Rb3ErAc2Se6 [C2/m, no. 12] by r²SCAN+rVV10 (remark: 4f levels left out) -> ΔE_hull 18 meV per atom, crystallographic density Dx 5.54 g/cm3
RbSnH3 [Pnma, no. 62] by DFT-r2SCAN -> ΔE_hull 23 meV per atom, cohesive energy Ec 2.34 eV/atom, crystallographic density Dx 3.27 g/cm3, DFT+SOC formation energy -0.135 eV/atom